We ran r2SCAN+rVV10 on the reaction N-Ta(NtBu)(NEt2)2* + N2H4 → N-Ta(NtBu)(NEt2)(NHNH2)* + HNEt2 (co-reactant's ligand exchange; following N-H* + Ta(NtBu)(NEt2)3 → N-Ta(NtBu)(NEt2)2* + HNEt2; the grafted Ta is bonded to one NH of the surface) on β-Si3N4(0001) surface with 6.0 NH2/nm² and 6.0 NH/nm² (calculated in a cell of 1.50 square nanometers) and found that its TS bond length of the new H-N bond is 1.34 Å, its TS bond length of the new Ta-N bond is 2.25 Å, its TS bond length of the scissile N-H bond is 1.24 Å, its TS bond length of the scissile Ta-N bond is 2.27 Å and its saddle-point imaginary-mode frequency (lower bound) is 1106 cm-1.
We ran r2SCAN+rVV10 on the reaction (O)2Zr(C5H5)(NMe2)* + H2O → (O)2Zr(C5H5)(OH)* + HNMe2 (co-reactant's ligand exchange; following O-H* + ZrCp(NMe2)3 → O-Zr(C5H5)(NMe2)2* + HNMe2 and then O-H* + O-Zr(C5H5)(NMe2)2* → (O)2Zr(C5H5)(NMe2)* + HNMe2; the grafted Zr is bonded to two O of the surface) on non-crystalline SiO2 bearing 4.1 surface OH groups per nm² (calculated in a cell of 1.45 square nanometers) (remark: one patch of a glass that a learned potential made; the reference surface relaxed to a lower form) and found that its TS bond length of the new H-N bond is 1.43 Å, its TS bond length of the new Zr-O bond is 2.32 Å, its TS bond length of the scissile O-H bond is 1.11 Å, its TS bond length of the scissile Zr-N bond is 2.20 Å and its saddle-point imaginary-mode frequency (lower bound) is 470 cm-1.
When the reaction NH3 → NH2* + H* (dissociative adsorption) on bare W(110) (1.13 nm² cell) is calculated with r2SCAN+rVV10, the TS bond length of the H–N bond that is cleaved is 1.31 Å and the lower bound on the imaginary mode frequency at the first-order saddle point is 1300 cm-1.